Computed values

YSc2InN4 (Imma), (110) surface, 9.2 Å film; DFT (PBEsol); surface energy: 1.08 J/m^2